Simulation summary

Calculations on one Sr atom on a substrate-free 1H-WS₂ single layer with an isolated S vacancy in the upper atomic plane of S (transition state for permeation through the layer) with r2SCAN+rVV10 yield a height above the sheet's mid-plane of -0.60 Å, a Bader charge of Sr of 1.16 e, a Hirshfeld moment of Sr of 0.00 μB, a net spin moment of 0 μB, a shortest Sr-S distance of 2.48 Å and a shortest Sr-W distance of 2.49 Å. Calculations on adsorbed SiHSiH on Ru(101̄1) with rev-vdW-DF2 (remark: an adsorbate has partly split) yield a shortest bond from adsorbate Si to surface Ru of 2.42 Å, a Si-H bond length within the adsorbate of 1.50 Å and a Si-Si bond length within the adsorbate of 2.86 Å. With PBE0-D3(BJ)/SMD//B3LYP-D4, we obtain for the reaction Br₂ + GaCl₂(AsH₂)(H₂O) → AsH₂Br + GaBrCl₂(H₂O) in aqueous solution (non-ionized species at 1 mol·L⁻¹ in pure water, solvent not modeled explicitly) (remark: checked against only a few measurements) a Gibbs energy of reaction at 25 °C of -199.2 kJ/mol. Calculations on SiH₂Cl* on acac-precovered NiSi(111) (mixed Ni–Si termination, 1.9 acac ligands/nm²) (1.54 nm² cell, acac: acetylacetonate) with rev-vdW-DF2 (remark: this method missed its lab check on clean surfaces) yield a formation energy (against SiH4(g), HCl(g) and H2(g)) of -1.56 eV. Calculations on gaseous NFBr (name: bromofluoronitrogen) with ωB97X-D3(BJ) yield a N-F distance of 1.353 Å, a N-Br distance of 1.851 Å and a Br-N-F angle of 107 degrees. Calculations on the NC₄H₈⁻ + TaCl₄ fragmentation channel in DEA to gaseous TaCl₄(NC₄H₈) (ligand: pyrrolidino) with B2GP-PLYP-D3(BJ)//ωB97X-D3(BJ) (remark: not checked against measurements) yield a thermochemical threshold energy at 0 K of 3.07 eV. With HSE06//r2SCAN+rVV10, we obtain for the removal of one surface atom as H2O(g) on reconstructed clean β-Ga₂O₃(010) surface after adsorption of 2.9 HF molecules per nm² (surface area of 1.37 nm² per cell) (remark: not checked against measurements; a rebuilt layer, which a real surface needn't reach; an upper bound) a removal energy (at the easiest site found, with any ligands taken from the surface) of 2.11 eV. Calculations on an O atom (bonded to 3 In at 2.05 to 2.15 Å) in amorphous mixed oxide of indium, gallium and zinc in the atomic proportions 2:1:2 (defect-free, melt-quenched sample 3) with r2SCAN with semicore states (remark: such values missed their lab check; a learned potential made the glass) yield a quadrupole coupling C_Q of ¹⁷O of 5.69 MHz. With CCSD(T)//PBE0-D3(BJ), we obtain for the gas-phase reaction Rh(MeCp)(chd) + H2 → RhH(chd) + MeCpH (chd: 1,3-cyclohexadiene) (remark: not checked against measurements) a reaction enthalpy at 298 K of 256.9 kJ/mol. With RPBE//rev-vdW-DF2, we obtain for the surface reaction Rh(acac)(CO)(ads) → Rh(CO)(ads) + acac(ads) on Rh(111) (acac: acetylacetonate) an activation barrier from the adsorbed reactant of 0.83 eV. Calculations on the vapor-phase exchange reaction of ScCl₃ with SiH₃N(CH₃)₂ yielding Sc(N(CH₃)₂)Cl₂ and SiH₃Cl with ωB97X-D3(BJ) yield a Sc-N distance (new bond in the first product) of 1.93 Å, a Sc-N Mayer bond order (new bond in the first product) of 1.08, a Hirshfeld charge on the Sc in the first product of 0.68 e, a Si-Cl distance (new bond in the second product) of 2.05 Å, a Si-Cl Mayer bond order (new bond in the second product) of 1.13 and a Hirshfeld charge on the Si in the second product of 0.34 e. With r2SCAN+rVV10, we obtain for the reaction La-O + H2O → La-OH + H-O of one molecule with one La-O bond in a-La₂Si₂O₇ (at one 2.43 Å bond picked as typical, with the attacked La bonded to 8 O, and the leaving O to 1 Si and 2 La at angles of 108° and 157° to the bond, before the molecule comes) (remark: a learned potential made the glass) a Bader charge of the attacked La of 2.26 e and a Bader charge of the leaving O of -1.55 e. Calculations on the reaction N-H* + SiMe3(NHSiMe3) → N-SiMe2(NHSiMe3)* + CH4 (first ligand exchange) on NH₂/NH-terminated β-Si₃N₄(0001) (6.0 and 6.0 nm⁻², respectively) (in-plane supercell area of 1.50 nm²) with HSE06-D3(BJ)//r2SCAN+rVV10 with a CCSD(T) cluster correction (remark: r2SCAN+rVV10 missed its lab check on barriers) yield an activation barrier (from the adsorbed state) of 2.41 eV, a transition-state energy (relative to the separated reactants) of 1.72 eV, a reverse barrier (from the adsorbed products) of 3.38 eV and an overall barrier (largest rise from any state to a later one, desorption included) of 2.41 eV. With HISS, we obtain for a Na-on-Hf substitution (Na_Hf) in monoclinic HfO₂ (M_tot = 1 μ_B at q = 0, M_tot = 0 μ_B at q = -1, metastable state at q = 0) (remark: the host also self-traps holes; from an extrapolated curve; such barriers missed their lab check, and real ones can be far lower) a classical capture barrier from the configuration-coordinate curves (hole capture at charge -1) of 0.00 eV. With DFT-r2SCAN, we obtain for an O-on-P substitution paired with a Cd-on-In substitution (O_P–Cd_In) in indium phosphide InP (C3v-symmetric defect, net charge 0) (remark: the structure may be metastable in r2SCAN) a mean distance from O to 3 In neighbours (for the defect's O, 64-site cell, one k-point) of 2.213 Å and a net spin moment of 0 μB. Calculations on an interstitial Fe atom (Feᵢ) in α-Al₂O₃ (Q = 0, S = 1, ~S₆) with PBEsol on HSE06 geometries yield a net spin on all the Al atoms of -0.05 electrons, a net spin on all the Fe atoms of 1.88 electrons and a net spin on all the O atoms of 0.17 electrons.